First-principles data

Formula & Case & Functional & Remark & Energy barrier measured from the isolated adsorbed reactants [eV] \\
\hline
Al(CH₃)₂ClI* + Cu* → Al(CH₃)ClI* + Cu(CH₃)* on η2-CuAl(001) (axes b < c < a) with mixed Al/Cu termination & - & RPBE//rev-vdW-DF2 & - & 1.24 \\
reaction Ru(CH3)Cp(CO)2* + H* → RuCp(CO)2* + CH4* on Ru(0001) precovered with 10.1 H per nm² & 1.59 nm² cell & RPBE//rev-vdW-DF2 & the search may have missed a lower arrangement of the layer & 1.01 \\
reaction Hf(N(CH3)2)3(Cp)* + H* → Hf(N(CH3)2)2(Cp)* + HN(CH3)2* on Hf/N-terminated HfN(100) & - & rev-vdW-DF2 & this method missed its lab check; a lower path, on which other bonds change too, may exist; only an estimate, as no saddle converged & 2.76 \\
reaction HfCp2* + H* → Hf(Cp)* + CpH* on Si-terminated HfSi(210) (axes b < c < a) & - & optB88-vdW//rev-vdW-DF2 & the same calculation in rev-vdW-DF2 missed its lab check; the saddle is only one stage's, and another may be higher; a lower path, on which other bonds change too, may exist; DFT didn't follow the whole path & 1.38 \\
the reaction Ir(CH2CHCHCH2)(Cp)* + O* → Ir(CH2CHCHCH2)* + cyclo[CH(O)CHCHCHCH]* on Ir(100) & - & rev-vdW-DF2 & this method missed its lab check; the path may rise further; only an estimate, as no saddle converged & 0.33 \\
the reaction Rh(MeCp)(chd)* + O* → Rh(cyclo[CH2CHCHCHCHCH])(MeCp)* + OH* on Rh(100) & chd: 1,3-cyclohexadiene & rev-vdW-DF2 & this method missed its lab check; an adsorbed state has a lower form, perhaps behind a barrier; a lower minimum lies just before the saddle; the top lies below the separated reactants or products & -0.68 \\
the reaction ZrCpCl3* + AlCl3* → ZrCpCl2* + AlCl4* on Al-terminated D023-ZrAl3(110) & - & r2SCAN+rVV10//rev-vdW-DF2 & the same calculation in rev-vdW-DF2 missed its lab check; further bonds break past the saddle & 0.51 \\
step in which adsorbed NH₂ and adsorbed O react to give adsorbed NH and adsorbed OH on Si/Ti-terminated Ti₅Si₃(0001) & - & RPBE//rev-vdW-DF2 & the program warned about an electronic state; an adsorbed atom has sunk below the surface; a much lower path may exist & 2.20 \\